DFT results

* Ba2HfOS3 [Immm]: r2SCAN magnetic moment per atom 0.00 μB/atom